| Compound | System | Functional | Remark | Core-level Mo 3d5/2 binding energy (from the Fermi level, calibrated to one measured line) [eV] | Core-level Mo 3d5/2 binding-energy shift (relative to the substrate's own line) [eV] |
|---|---|---|---|---|---|
| bare Mo(110) | surface Mo atom (bonded to H and 10 Mo; level with the adsorbate-free surface's top heavy atom) beside reacted W(NtBu)2(NMe2)2 (split into C10H24N3W (on Mo) and C2H6N (on Mo)), coverage 0.65 per nm² | PBEsol ΔSCF on r2SCAN+rVV10 geometries | its lab check passed, but had no case like this; other products may be lower | 227.70 | -0.19 |